Calculated properties

r²SCAN run on Ru in P6₃/mmc, C-F pair, with C interstitial and F substituting off-center for Ru,, 96-site supercell, 2.36 Å apart, sharing no host neighbours, C beside 5 Ru, F beside 3 Ru (remark: not checked against measurements; may include binding to the vacancy beside F; the interaction reaches far, so further shells and periodic images may matter) finished: E_b (positive if bound) = 0.877 eV
r²SCAN run on Cu in Fm3̄m, substitutional Ni-F pair (both on Cu sites), 108-site supercell, 3.99 Å apart, on lattice sites 3.57 Å apart, sharing no host neighbours (remark: this method missed its lab check on indium's pairs in Cu and Ag) finished: E_b (positive if bound) = 0.003 eV